YGeTe [P-3m1] (no spin) was studied in r2SCAN+rVV10, where its volume equals 29 Å³/atom. Within r2SCAN+rVV10, Cs6Ta5NbBrF35 [P1] is found to have a volume of 18 Å³/atom.